Within WC, Hf$_{4}$Mo (R$\bar{3}$m) is found to have a bulk modulus B$_{0}$ of 134 GPa.
Pb$_{7}$SnS$_{6}$Se$_{2}$ (C2/m) was studied in PET-OMAD-S (machine-learned potential), where its bulk modulus B$_{0}$ equals 52 GPa.
Within MACE-MPA-0 (machine-learned potential), Hf$_{2}$PtNiGe$_{2}$ (R3m) is found to have a bulk modulus B$_{0}$ of 160 GPa.
RuAs$_{4}$ (C222$_{1}$) was studied in SevenNet-l3i5 (machine-learned potential), where its bulk modulus B$_{0}$ equals 116 GPa.